Simulation summary

When CrRuAs [P-62m, No. 189] is calculated with DFT (r2SCAN), the logarithmic volume derivative of the magnetic moment is 0.73 and the B is 174 GPa. We ran DFT (r2SCAN) on CsPtTeO<sub>6</sub> [P312, No. 149] and found that its logarithmic volume derivative of the magnetic moment is 0.02 and its B is 45.7 GPa.